Computed values

According to DFT (LDA), Sc2InAlO6 (R3, No. 146) (+2% biaxial strain in the (0001) plane) (remark: doubtful) has a harmonic mean of the directional hole effective masses of 1.181 m_e.

According to PBE+U, KNaCrF6 (P63mc, No. 186) has an a of 5.755 angstrom and a c-axis lattice parameter of 9.303 angstrom.

According to DFT-r2SCAN, Sr3FeNiO6 (R-3c, No. 167) has a calculated band gap on the k-point mesh, which may exceed the true gap (0 if below 0.1 eV) of 0.00 eV.

According to CHGNet 0.3.0+D3(BJ) (machine-learned potential), Cs2LiLuCl6 (R-3m, No. 166) (-1.2% uniaxial strain along [11-20]) has an E(ε) − E(0) of 0.342 meV atom⁻¹ and a uniaxial stress σ (positive in tension) of -0.326 GPa.

At the DFT-PBEsol level, Zr2SSe3 (C2, No. 5) (on the lattice of Sn2SSe3) shows an average nearest-neighbor distance of 2.471 angstrom and an average distance from the Zr site to its 4 nearest neighbors of 2.493 angstrom.

At the DFT-PBE level, HfSi3C4 (P3m1, No. 156) (at 1.5 GPa) shows a CBM effective mass of 0.45 m_e.

According to WC, Ti3NbO8 (P-4m2, No. 115) has a total magnetic moment per atom of 0.07 μB/atom.

At the CHGNet 0.3.0 (machine-learned potential) level, Hg2STe (P4/mmm) (on the lattice of Eu2STe) shows a lowest optical phonon frequency at Γ (imaginary shown as negative) of -151.1 cm^-1.

At the PBE+D3(BJ) level, PbSiAs2 (R3m, No. 160) (remark: doubtful) shows a ⟨vF⟩ of 4.604 10⁵ m/s.

At the WC level, IrPt2NiSi4 (Pm, No. 6) shows an electronic DOS in a window of about ±0.2 eV centered on the Fermi energy of 0.262 states/eV per atom.

Experiment gives unstrained BN (hexagonal, P63/mmc) a band gap of 6.4 eV (approximate). According to DFT (LDA), wurtzite boron nitride (+2.4% uniaxial strain along [1-100], other dimensions held) has a calculated energy gap of 5.03 eV.

At the rev-vdW-DF2 level, TiSn3S7Se (P3m1, No. 156) (-3% uniaxial strain along [11-20]) shows a cell volume per atom of 22.2 Å³/atom.

At the DFT-HSE06 level, a 2D form of LiBiBr4 (-0.5% biaxial strain in its plane) shows an E_vac − E_CBM of 4.22 eV.

At the MACE-MPA-0 (machine-learned potential) level, Pb2OS (R-3m, No. 166) shows a formation enthalpy of -0.74 eV/atom.

According to DFT-r2SCAN, AlTaO4 (aluminum tantalate) (Cmmm, No. 65) (at 9 GPa) has a lowest optical phonon frequency at Γ (imaginary shown as negative) of 122.4 cm^-1.

At the PET-OMat-S (machine-learned potential) level, SrRuO3 (Imma) (-0.75% biaxial strain in the (001) plane) shows an E(ε) − E(0) of 1.152 meV atom⁻¹ and an avg. in-plane stress (+ = tension) of -1.967 GPa.

According to DFT-PBE, LiBiTi2O6 (R3, No. 146) has a CBM effective mass of 1.61 m_e.

According to DFT (LDA), BaPbHf2O6 (Cm, No. 8) (remark: doubtful: it includes the strain energy of another functional's geometry) has a formation enthalpy of -3.33 eV/atom.

According to DFT-r2SCAN, Co2Si (P63/mmc) (at 3 GPa) has an electronic DOS in a window of about ±0.2 eV centered on the Fermi energy of 0.770 states/eV per atom.

Experimentally, InP (zincblende, F-43m) has a shear modulus of 36.5 GPa (isotropic polycrystal average) and a Young's modulus of 93.8 GPa (isotropic polycrystal average). At the GFN1-xTB (tight binding) level, wurtzite indium phosphide shows an isotropic shear modulus μ (Hill approximation) of 25.76 GPa, a Young's modulus (Voigt–Reuss–Hill average) of 68.58 GPa, a single-crystal elastic constant C11 of 103.8 GPa, a single-crystal elastic constant C12 of 51.51 GPa, a single-crystal elastic constant C13 of 43.18 GPa and a single-crystal elastic constant C33 of 126.4 GPa.

At the PBE+D3(BJ) level, MoReSn2S8 (P3m1) (+2.4% uniaxial strain along [11-20]) shows a cell volume per atom of 19.8 Å³/atom.

According to BLYP, NaAgF2 (P4/mmm, No. 123) has a formation enthalpy of -2.07 eV/atom.

At the DFT-PBEsol level, NbMo7N8 (P3m1, No. 156) (-3% uniaxial strain along [0001]) shows a cell volume per atom of 9.9 Å³/atom.

According to DFT-PBEsol, HfZrH4 (P4/mmm, No. 123) (remark: doubtful: the cells may differ in a second way, such as a distortion that only some of them made, so their differences needn't come from the stated change) has an electronic DOS in a window of about ±0.4 eV centered on the Fermi energy of 0.229 states/eV per atom and an E − E(R-3m ordering) of -6.567 meV atom⁻¹.